At the PBEsol ΔSCF on r2SCAN+rVV10 geometries level, a surface Al atom (bonded to 4 O, and to Br of the adsorbate; 1.4 Å below the adsorbate-free surface's top heavy atom) beside reacted SiBr4 (split into Br3HOSi (with OH from the slab, with no bond to the surface) and Br (on Al)) on OH-terminated amorphous Al2O3 (7.2 OH nm⁻²) (coverage 0.90 per nm²) (remark: its lab check passed, but had no case like this; one small patch, and a learned potential made the glass; the surface is metastable, as it has a lower form; its calibration, in a metal, may not carry over; other products may be lower) shows an Al 2p3/2 binding energy (referenced to the vacuum level of the adsorbate-free surface, calibrated to one measured line) of 79.44 eV.